At the PBEsol level, Ba$_6$N$_2$BiAs (Fm$\bar{3}$m, cubic) (remark: doubtful: the cell and its end members may not have kept one structure) shows an energy of mixing from Ba3NBi and Ba3NAs in the Pm-3m structure of 5.292 meV/atom.